Calculated properties

At the DFT-PBE level, O substituting for N (site 1 of 2) in beta-Si3N4 in P63/m (1 in 16) shows a unit cell dimension a of 7.648 Å, a unit-cell edge length c of 2.989 Å, a mean distance between the dopant and its 3 nearest neighbours of 1.825 Å and a change in cell volume per atom of 0.862 %.
According to PBE+D3(BJ), SnPtSe₄ in P2/m, #10 has a unit cell dimension a of 5.355 Å, a b-axis length of 3.823 Å, a unit-cell edge length c of 6.589 Å, a density of 7.754 g/cm^3, a mean NN distance of 2.567 Å and an interaxial angle β in the conventional cell of 90.95 degrees.
At the DFT-PBE level, Cd₃ZnS₂Se₂ in P3m1, #156 shows a unit cell dimension a of 4.203 Å and a unit-cell edge length c of 13.80 Å.
According to DFT-PBE, MgZn4O5 in I-4m2 has a unit cell dimension a of 3.278 Å and a unit-cell edge length c of 22.98 Å.
At the PBE+D3(BJ) level, a Hf dopant on a Ta site (next to 3 S and 4 Se) in PdTa₂S₄Se₂ in Cm, #8 (16.7% Hf) shows a unit cell dimension a of 11.86 Å, a b-axis length of 3.288 Å, a unit-cell edge length c of 10.18 Å, a mean distance between the dopant and its 7 nearest neighbours of 2.635 Å and a change in cell volume per atom of 1.060 %.
According to DFT-PBE, LiSbSn₂O₆ in R3, #146 has a unit cell dimension a of 5.631 Å, a unit-cell edge length c of 14.17 Å, a density of 5.915 g/cm^3, a mean NN distance of 2.094 Å and a mean nearest-neighbour (NN) distance of tin for a coordination number of 6 of 2.110 Å.
According to PBE+D3(BJ), ScBiSb₂Se₃Te₃ in Pm, #6 has a unit cell dimension a of 7.170 Å, a b-axis length of 4.099 Å, a unit-cell edge length c of 10.09 Å, a density of 6.451 g/cm^3, a mean NN distance of 2.811 Å and an interaxial angle β in the conventional cell of 104.0 degrees.
According to DFT-PBE, HfZrSi₂O₈ in I4̄, #82 has a unit cell dimension a of 4.757 Å and a unit-cell edge length c of 10.58 Å.
At the PBE+D3(BJ) level, an As dopant on a S site (site 2 of 3) in NbWS₃Se in P3m1, #156 (1 in 12) shows a unit cell dimension a of 3.274 Å, a unit-cell edge length c of 12.03 Å, a mean distance between the dopant and its 3 nearest neighbours of 2.544 Å and a change in cell volume per atom of 0.022 %.
At the PBE+D3(BJ) level, an I dopant on a Se site in ZrSSe in P6̄m2, #187 (1 in 8) shows a unit cell dimension a of 3.603 Å, a unit-cell edge length c of 12.46 Å, a mean distance between the dopant and its 3 nearest neighbours of 2.955 Å and a change in cell volume per atom of 1.917 %.
According to DFT-PBEsol, Ge₃Si in P1̄, #2 has a unit cell dimension a of 3.979 Å, a b-axis length of 6.874 Å and a unit-cell edge length c of 6.881 Å.
At the PBE+D3(BJ) level, a Ge dopant on a Ga site (site 4 of 4) in InGaSe₂ in P3m1, #156 (8.33% Ge) shows a unit cell dimension a of 3.908 Å, a unit-cell edge length c of 32.71 Å, a mean distance between the dopant and its 4 nearest neighbours of 2.588 Å and a change in cell volume per atom of 0.335 %.
According to DFT-PBEsol, a C dopant on a N site in tungsten mononitride in P6₃mc, #186 (1 in 18) has a unit cell dimension a of 2.899 Å, a unit-cell edge length c of 6.370 Å, a mean distance between the dopant and its 4 nearest neighbours of 2.040 Å and a change in cell volume per atom of 0.416 %.
At the DFT-r2SCAN level, Y2AlSi2 in C2/m shows a unit cell dimension a of 7.016 Å, a b-axis length of 8.750 Å and a unit-cell edge length c of 4.077 Å.
According to DFT-PBE, Si substituting for P (next to 4 Al) in In3Al3P2Sb4 in P3m1 (16.7% Si) has a unit cell dimension a of 4.370 Å, a unit-cell edge length c of 21.68 Å, a mean distance between the dopant and its 4 nearest neighbours of 2.554 Å and a change in cell volume per atom of -0.004 %.
According to DFT (LDA), Ga₃Al₂BAsSb₅ in P1, #1 has a unit cell dimension a of 4.130 Å, a b-axis length of 7.181 Å and a unit-cell edge length c of 10.94 Å.